{"formula": "Sr₃Ga₂Sn₃", "sg": "P2₁/m", "case": "Sn-site Ge (Ge_Sn) (9-fold site), on 1 of 12 sublattice sites", "xc": "r²SCAN", "substitution energy [eV]": 0.18}